a free-standing (110) film of 4 cation layers cut from tetragonal (P42/nmc) ZrO2, indexed on a 3.6 × 3.6 × 5.2 Å cell, with 2 H2O taken up on each face per 26 Å² cell
functional: LDA on r2SCAN+rVV10 geometries
remark: the same calculation in r2SCAN+rVV10 missed its lab check; the bare film was held to its symmetry
total-energy change on adsorption per H2O added to the pristine slab (negative if stabilizing): -2.458 eV

Pca2_1 HfO2 (100) slab in vacuum (2 cation layers), polar along c, each face carrying 2 H2O per 25 Å² surface cell
functional: PBEsol on r2SCAN+rVV10 geometries
remark: the same calculation in r2SCAN+rVV10 missed its lab check; rough, as the bare film leaves this phase
total-energy change on adsorption per H2O added to the pristine slab (negative if stabilizing): -1.254 eV

a free-standing (011) film of 8 cation layers cut from polar orthorhombic (Pca21) Hf0.5Zr0.5O2, polar axis c, Hf and Zr in alternate planes, with 3 NH3 taken up on each face per 37 Å² cell
functional: one-shot HSE06 on r2SCAN+rVV10 orbitals and geometries
remark: not checked against measurements; includes the effect of the field from its faces' net charge; rough, as the bare film leaves this phase
total-energy change on adsorption per NH3 added to the pristine slab (negative if stabilizing): -0.535 eV

free-standing wurtzite (P6_3mc) AlN(0001) slab with 4 cation layers, (2×2) surface cell of 33 Å², F⁻ added to the positive face and H⁺ to the negative face, 3 of each
functional: r2SCAN on r2SCAN+rVV10 geometries
remark: not checked against measurements; rough, as the bare film leaves this phase
HF uptake energy of the bare film, normalised to the number of charge pairs placed on its faces (negative if favourable): -3.355 eV